| crystal | space group | case | method | result |
|---|---|---|---|---|
| Mg2Sr6N | #225 | neutral Sr vacancy, 36-atom supercell | DFT-r2SCAN | density of states within about 0.4 eV of the Fermi level 0.890 states/eV per atom |
| Mo3Nb2Ti | #38 | - | DFT-r2SCAN | lattice constant a 3.182 Å; lattice constant b 4.603 Å; lattice constant c 13.48 Å; density 8.774 g/cm³; mean distance to the nearest neighbour 2.711 Å; shortest distance between two atoms 2.683 Å |
| PtYP | #187 | (11-20) face, 12.2-Å-thick slab | DFT-r2SCAN | density of states within about 0.2 eV of the Fermi level 0.324 states/eV per atom |
| Ag2GeSSe2 | #36 | Si on the Ge site, substituted fraction x = 1/6 | DFT-HSE06 | substitution energy -0.65 eV |